Computed values

1. amorphous HfO2, reaction Hf-O + HBr → Hf-Br + H-O of one molecule with one Hf-O bond, at one 2.26 Å bond picked as typical, with the attacked Hf bonded to 7 O, and the leaving O to 4 Hf at angles of 103°, 114° and 137° to the bond: r2SCAN+rVV10 (remark: this method missed its lab check on reaction energies; a learned potential made the glass; other bonds change too; the search is unsure in glasses with a metal; the molecule falls apart with no barrier; includes a lasting rearrangement of the glass) reaction energy (from the free gas and the empty glass, negative if favourable) 2.52 eV
2. silicon [No. 227], ordered alloy formed by replacing 1 out of every 16 Si atoms with O, neutral Si15O cell of symmetry Imm2, in shear on (111) along [11-2], other stresses relaxed: r2SCAN meta-GGA (remark: the cell distorts with no load, and only one orientation of that was followed) distance between the Si-Si neighbours that the load stretches most (at 0% shear strain) 2.299 Å, distance between the Si-Si neighbours that the load stretches most (at 1.4% shear strain) 2.303 Å, distance between the Si-Si neighbours that the load stretches most (at 3.5% shear strain) 2.308 Å, distance between the Si-Si neighbours that the load stretches most (at 7% shear strain) 2.318 Å, distance between the Si-Si neighbours that the load stretches most (at 10.5% shear strain) 2.328 Å, distance between the Si-Si neighbours that the load stretches most (at 14% shear strain) 2.338 Å
3. Si–H bond cleavage in the silicon cluster model SiH₂(SiH₃)-H by HF₂⁻ in aqueous solution, 3 further explicit waters, etchant at 1 mol/L, associative path: ωB97M-V/SMD//B3LYP-D4 (remark: this method missed its lab check) Gibbs energy of the reactant complex relative to the separated reactants (25 °C) 29.6 kJ/mol, Gibbs energy of the first transition state relative to the separated reactants (Si-F forms and 2 H transfers, 25 °C) 67.4 kJ/mol, Gibbs energy of the intermediate relative to the separated reactants (adduct, 25 °C) 62.0 kJ/mol, Gibbs energy of the second transition state relative to the separated reactants (Si-H breaks and H transfer, 25 °C) 72.4 kJ/mol, Gibbs energy of the product complex relative to the separated reactants (25 °C) -57.0 kJ/mol
4. glassy Ga₂O₃, O atom (bonded to 3 Ga; to 2 Ga without the defect; 3.04 Å from the defect) at an O vacancy (charge 0; the missing O was bonded to 3 Ga; nearest metals Ga at 1.7 Å, Ga at 1.9 Å, Ga at 3.1 Å, Ga at 3.2 Å and Ga at 3.7 Å): r2SCAN meta-GGA (remark: such values missed their lab check; a learned potential made the glass; includes a lasting rearrangement of the glass) quadrupole coupling C_Q of ¹⁷O -5.20 MHz, field-gradient asymmetry η 0.88
5. gas-phase reaction Ge(OH)4 → Ge(OH)3 + OH: CCSD(T)//PBE0-D3(BJ) (remark: not checked against measurements) bond dissociation enthalpy at 298 K 450.0 kJ/mol
6. amorphous In-Ga-Zn-O (In:Ga:Zn = 4:2:3), O atom (bonded to 2 In and 2 Zn; 2.98 Å from the defect) at interstitial H (charge +1; as a hydroxyl; nearest metals Zn at 2.3 Å, In at 2.4 Å, Ga at 2.5 Å, Zn at 2.7 Å and In at 3.0 Å): HSE06 on r2SCAN geometries (remark: such values missed their lab check; a learned potential made the glass; includes a lasting rearrangement of the glass) quadrupole coupling C_Q of ¹⁷O -2.44 MHz
7. dissociation step *Ir(C₂H₄)₂ → *Ir(C₂H₄) + *C₂H₄ on the (211) facet of Ir: optB88-vdW//rev-vdW-DF2 (remark: this method puts whole depositions too far uphill) reaction energy (each species adsorbed separately) -0.78 eV
8. tetragonal dititanium nitride [No. 136], tungsten diffusing interstitially: r2SCAN meta-GGA magnetic moment of W (at the transition state) 0.0 μB, relaxation volume (at the transition state) 13.3 Å³, shortest W-N distance (at the transition state) 2.08 Å, shortest W-Ti distance (at the transition state) 2.33 Å
9. Na–Y pair (neutral atoms, isolated), lowest electronic state found, relative to the separate atoms: scalar-relativistic PBE0 (remark: not checked against measurements) interaction energy (0.2 Å apart) 8172.6 eV, interaction energy (0.25 Å apart) 5107.8 eV, interaction energy (0.3 Å apart) 3335.7 eV, interaction energy (0.35 Å apart) 2274.6 eV, interaction energy (0.4 Å apart) 1616.8 eV, interaction energy (0.45 Å apart) 1190.3 eV
10. bare Mo(110) surface, C atom (in C4H12NSi; bonded to 3 H and N; one of 2 alike) of reacted SiMe3(NMe2) (split into C4H12NSi (on Mo) and CH3 (on Mo)), coverage 0.89 per nm²: PBEsol ΔSCF on r2SCAN+rVV10 geometries (remark: not checked against measurements; other products may be lower) core-level C 1s binding-energy shift (relative to C bonded to 3 H and N in gaseous SiMe3(NMe2), after adding the adsorbate-free surface's work function) -0.85 eV
11. methyl-terminated amorphous SiO₂ with residual OH (2.8 Si-CH₃ and 1.4 OH per nm²), a model of SiOCH, reaction OH* + Hacac → acac* + H2O (Hacac = acetylacetone (enol)), 1.45 nm² cell: ωB97M-V//r2SCAN+rVV10 (remark: not checked against measurements; one patch of a glass that a learned potential made; the slab may have a lower form) reaction energy (from the separated reactants to the adsorbed products) 0.06 eV, reaction energy (from the separated reactants to the separated products) 0.09 eV, desorption energy of the gaseous product 0.03 eV
12. the gas-phase dissociative ionization e⁻ + Zn(nBu) → Zn + nBu⁺ (rearranged) + 2 e⁻: CCSD(T)//ωB97X-D3(BJ) (remark: not checked against measurements) thermochemical threshold energy at 0 K 7.71 eV
13. an SnS-type monolayer of SnS, at +4% strain along the zigzag axis with the other axis held, relaxed from a polar start: DFT (PBEsol) (remark: not checked against measurements; the polar form is unstable; another form is lower than the polar one) valence band maximum relative to the vacuum above -4.598 eV, conduction band minimum relative to the vacuum above -3.508 eV
14. gaseous BH2(CF3), name: (trifluoromethyl)borane: ωB97M-V//ωB97X-D3(BJ) change in the cation's energy on relaxing from the neutral's geometry -1.30 eV, change in the anion's energy on relaxing from the neutral's geometry -0.21 eV
15. surface reaction CH₃NCH* → CH₂NCH* + H* on the Si-terminated IrSi(011) surface (axes b < a < c): RPBE//rev-vdW-DF2 (remark: not checked against measurements) reaction energy (each species adsorbed separately) 0.81 eV
16. single magnesium adatom on suspended monolayer MoSe₂ (1H polytype) without defects: r2SCAN+rVV10 (remark: this method missed its lab check) binding energy (at its deepest site, against the free atom, positive if bound) 0.43 eV, energy relative to bulk Mg (at its deepest site) 1.38 eV